Simulation summary

Formula & System & Method & Remark & Result \\
\hline
the gas-phase addition RuOF4 + HBr → Ru(OH)BrF4 & - & transition-state theory with Eckart tunneling on PW6B95-D3(BJ)//ωB97X-D3(BJ) & not checked against measurements; spin-contaminated; part of the path wasn't followed, so the barrier may be higher; needs a change of spin, so may be far slower; another path, which needs no crossing of spins, may set the rate; a far lower saddle may exist; may be far slower at low pressure & log10 k (k in cm³ molecule⁻¹ s⁻¹, 100 °C, triplet path, high-pressure limit) -27.8; log10 k (k in cm³ molecule⁻¹ s⁻¹, 200 °C, triplet path, high-pressure limit) -24.5; log10 k (k in cm³ molecule⁻¹ s⁻¹, 300 °C, triplet path, high-pressure limit) -22.3; log10 k (k in cm³ molecule⁻¹ s⁻¹, 400 °C, triplet path, high-pressure limit) -20.7 \\
monoclinic hafnium(IV) oxide & (Al$_{\mathrm{Hf}}$ + Ta$_{\mathrm{Hf}}$) complex, charge +1, spin 1/2, about C1 symmetry, nucleus: O with 1 Al at 2.08 Å and 2 Hf at 2.28 to 2.31 Å, with the most spin & HSE & a lower, rearranged state exists & a$_{iso}$(¹⁷O) -50.6 MHz; A$_{dip}$(¹⁷O) (A∥ = A$_{iso}$ + 2A_dip) -128 MHz; e²qQ/h for ¹⁷O -14.3 MHz; nuclear quadrupole coupling asymmetry η 0.24; net spin within the atom's Voronoi cell 0.873 electrons; integrated s spin density inside the atomic PAW sphere 0.013 electrons \\